Calculated properties

With optB88-vdW//rev-vdW-DF2, we obtain for AlHI₂ on aluminum-terminated D0₂₃-structured ZrAl₃(110) (remark: the same calculation in rev-vdW-DF2 missed its lab check on binding energies) an adsorption free energy in the harmonic approximation at 200 °C and 10 Pa of -1.14 eV, an adsorption free energy in the harmonic approximation at 300 °C and 10 Pa of -0.87 eV and an adsorption free energy in the harmonic approximation at 400 °C and 10 Pa of -0.60 eV.

Calculations on Al(Me-amd)(C2H5)2 adsorbed on Al/Cu-terminated θ-CuAl2(101) (Me-amd: N,N'-dimethylacetamidinate) with r2SCAN+rVV10//rev-vdW-DF2 (remark: the same calculation in rev-vdW-DF2 missed its lab check on binding energies) yield an adsorption free energy in the harmonic approximation at 200 °C and 10 Pa of -0.11 eV, an adsorption free energy in the harmonic approximation at 300 °C and 10 Pa of 0.21 eV and an adsorption free energy in the harmonic approximation at 400 °C and 10 Pa of 0.52 eV.